First-principles data

oxygen-vacancy–nitrogen complex near the interface of an amorphous SiO2 film on amorphous InGaZnO4, within non-crystalline SiO2, 1.6 Å from interface no. 1 by r2SCAN (remark: one site in one model; a nearby site is lower; a lower state of another sort isn't counted; not checked against measurements) → dissociation energy for release of a free N atom, defect charge q = +1 in both initial and final states 5.17 eV